DFT results

Within r²SCAN, LuScRuPt [F-43m] is found to have a ρ(300 K) for 8 nm × 8 nm wire from r2SCAN of 22.2 uOhm cm.
CaNiGeH [P4/nmm] was studied in r²SCAN, where its ρ(300 K) for 8 nm × 8 nm wire from r2SCAN equals 27.6 uOhm cm.
LuNiCdIn4 [P4/mmm] was studied in r²SCAN, where its ρ(300 K) for 8 nm × 8 nm wire from r2SCAN equals 26.0 uOhm cm.
LuYS2 [P4/mmm] was studied in r²SCAN, where its ρ(300 K) for 8 nm × 8 nm wire from r2SCAN equals 35.1 uOhm cm.
Within r²SCAN, Sr2Mg3Ga5 [C222] is found to have a ρ(300 K) for 8 nm × 8 nm wire from r2SCAN of 41.0 uOhm cm.
Ti3NH4 [R-3m] was studied in r²SCAN, where its ρ(300 K) for 8 nm × 8 nm wire from r2SCAN equals 28.5 uOhm cm.
Ti4In2CN [P-3m1] was studied in r²SCAN, where its ρ(300 K) for 8 nm × 8 nm wire from r2SCAN equals 34.7 uOhm cm.
ScSe [P63/mmc] was studied in r²SCAN, where its ρ(300 K) for 8 nm × 8 nm wire from r2SCAN equals 32.4 uOhm cm.
Within r²SCAN, SrCaRhH6 [F-43m] is found to have a ρ(300 K) for 8 nm × 8 nm wire from r2SCAN of 47.1 uOhm cm.
Within r²SCAN, Sr2Hg [I4/mmm] is found to have a ρ(300 K) for 8 nm × 8 nm wire from r2SCAN of 31.6 uOhm cm.
Within r²SCAN, ScPtZn [Cmcm] is found to have a ρ(300 K) for 8 nm × 8 nm wire from r2SCAN of 18.1 uOhm cm.
Within r²SCAN, LiPtH3 [Pm-3m] is found to have a ρ(300 K) for 8 nm × 8 nm wire from r2SCAN of 7.2 uOhm cm.
Within r²SCAN, V2IrBe3 [R-3m] is found to have a ρ(300 K) for 8 nm × 8 nm wire from r2SCAN of 30.9 uOhm cm.
TiTaS2 [P-6m2] was studied in r²SCAN, where its ρ(300 K) for 8 nm × 8 nm wire from r2SCAN equals 23.2 uOhm cm.
Within r²SCAN, SrRh2Ga2 [I4/mmm] is found to have a ρ(300 K) for 8 nm × 8 nm wire from r2SCAN of 47.3 uOhm cm.
Y2RhAl [Fm-3m] was studied in r²SCAN, where its ρ(300 K) for 8 nm × 8 nm wire from r2SCAN equals 39.6 uOhm cm.
Within r²SCAN, PdSbTe [P213] is found to have a ρ(300 K) for 8 nm × 8 nm wire from r2SCAN of 61.0 uOhm cm.
YThAs2 [R-3m] was studied in r²SCAN, where its ρ(300 K) for 8 nm × 8 nm wire from r2SCAN equals 39.5 uOhm cm.
Th4Si3As [Pm-3m] was studied in r²SCAN, where its ρ(300 K) for 8 nm × 8 nm wire from r2SCAN equals 51.8 uOhm cm.
ScHfP2 [R-3m] was studied in r²SCAN, where its ρ(300 K) for 8 nm × 8 nm wire from r2SCAN equals 33.8 uOhm cm.
Nb2BAs [P63/mmc] was studied in r²SCAN, where its ρ(300 K) for 8 nm × 8 nm wire from r2SCAN equals 35.4 uOhm cm.
Within r²SCAN, HfZr6Sn3B8 [P-6m2] is found to have a ρ(300 K) for 8 nm × 8 nm wire from r2SCAN of 24.8 uOhm cm.
TiGa2 [Cmmm] was studied in r²SCAN, where its ρ(300 K) for 8 nm × 8 nm wire from r2SCAN equals 33.4 uOhm cm.
Within r²SCAN, SrAuSi [P-6m2] is found to have a ρ(300 K) for 8 nm × 8 nm wire from r2SCAN of 26.0 uOhm cm.
Li2ReRu2Ir3 [P-6m2] was studied in r²SCAN, where its ρ(300 K) for 8 nm × 8 nm wire from r2SCAN equals 15.3 uOhm cm.
Within r²SCAN, TaGaAl2 [I4/mmm] is found to have a ρ(300 K) for 8 nm × 8 nm wire from r2SCAN of 82.6 uOhm cm.
Within r²SCAN, PtAuSn2 [P-3m1] is found to have a ρ(300 K) for 8 nm × 8 nm wire from r2SCAN of 31.0 uOhm cm.
Sc2NS [R-3m] was studied in r²SCAN, where its ρ(300 K) for 8 nm × 8 nm wire from r2SCAN equals 36.3 uOhm cm.
Within r²SCAN, VMo2P3 [P-62m] is found to have a ρ(300 K) for 8 nm × 8 nm wire from r2SCAN of 23.8 uOhm cm.
NiPtInSb [P3m1] was studied in r²SCAN, where its ρ(300 K) for 8 nm × 8 nm wire from r2SCAN equals 14.5 uOhm cm.
Y2SnTe [P4/mmm] was studied in r²SCAN, where its ρ(300 K) for 8 nm × 8 nm wire from r2SCAN equals 54.3 uOhm cm.
LiCu4In [F-43m] was studied in r²SCAN, where its ρ(300 K) for 8 nm × 8 nm wire from r2SCAN equals 19.9 uOhm cm.